{"formula": "LN-type zinc metatitanate", "case": "uniaxial strain ∥ [0001]: +3.6%", "xc": "hybrid DFT (HSE06)", "average lateral strain [%]": -0.773}
{"formula": "CHN₅O₃", "sg": "Cc", "case": "uniaxial strain ∥ [001]: -0.8%", "xc": "HSE06+D3", "remark": "doubtful", "directionally averaged hole effective mass (harmonic mean) [mₑ]": 4.742}
{"formula": "Zr₂Ir₂Cu", "sg": "C2/c", "xc": "DFT (r2SCAN)", "mass per unit volume [g cm⁻³]": 12.27, "nearest-neighbor distance averaged over all atoms [Å]": 2.605, "cell angle beta (conventional cell) [deg]": 107.7, "average distance from the Ir site to its 10 nearest neighbors [Å]": 2.772}
{"formula": "PdAg6", "sg": "R-3m", "xc": "EAM (force field)", "C11 [GPa]": 158.8, "C12 [GPa]": 83.39, "C13 [GPa]": 61.78, "C33 [GPa]": 178.7, "C44 [GPa]": 16.35}